We ran r2SCAN meta-GGA on Ba2CaMgCd2P2As2 (space group Cm) and found that its hole effective mass (harmonic mean over directions) is 0.326 m0, its GH is 30.35 GPa, its polycrystalline Young's modulus (Hill) is 75.71 GPa, its ΔH_mix relative to BaCaCdPAs (Cmc21) and BaMgCdPAs (Cmc21) is -1.148 meV/atom, its polycrystalline Poisson's ratio ν (Hill average) is 0.247 and its longitudinal wave speed cL in a polycrystal is 4.304 km/s.

When ScSbSe3 (space group P21/m) is calculated with vdW-DF-C09, the hole effective mass (harmonic mean over directions) is 0.662 m0.